Simulation summary

Compound, Symmetry, Case, Method, Substitution energy E_sub [eV]
monoclinic PbSn4Te5 (lead tin telluride), #12, "antimony substitutional on tin (Sb_{Sn}) (site 2 of 2), 1-in-12 replacement", PET-OMat-S (machine-learned potential), 0.8
Sc12TiAl3, P4/mmm, "La substituting for Sc (site 1 of 5), 1 in 24", SG4, 0.3